First-principles data

Formula & Space group & System & Functional & Remark & Result \\
\hline
monoclinic ZrTi₃B₂ & Cm & - & r2SCAN & - & incompressibility 148 GPa \\
CaYZn10 & Pmmm & - & LDA & - & electronic DOS in a window of about ±0.4 eV centered on the Fermi energy 0.322 states/eV per atom \\
monoclinic Pt₄Pd₃Ni & C2/m & neutral Ni_Pd center (next to 2 Ni, 2 Pd and 8 Pt), 32-site supercell & SOGGA & - & electronic DOS in a window of about ±0.4 eV centered on the Fermi energy 1.559 states/eV per atom; spin polarisation near the Fermi level -21.70 %; net spin magnetization integrated over the cell 9.079 Bohr magnetons; largest atomic spin magnetic moment 0.844 Bohr magnetons \\
orthorhombic Mn₂Fe₂Ni₃ & Imm2 & - & MACE-MPA-0 (machine-learned potential) & - & ΔHf 0.02 eV per atom \\
orthorhombic Hg₄S₂SeTe & Pmm2 & - & vdW-DF-cx & - & theoretical energy gap between occupied and unoccupied states 0.000 eV \\
orthorhombic V₁₃Mo₃ & Amm2 & neutral Vac_V center (site 3 of 7), 32-site supercell & HSEsol & - & electronic DOS in a window of about ±0.4 eV centered on the Fermi energy 0.990 states/eV per atom \\
tetragonal chromium monophosphide & I4₁md & (100) surface plane, film 10.5 angstroms in thickness & WC & doubtful & E_vac − EF 4.62 eV \\
trigonal BaSr₂S₃ & P3̄m1 & neutral V_Ba center, supercell size: 24 atoms, reference: pure elements & PET-OMat-S (machine-learned potential) & - & ΔEf 6.74 eV \\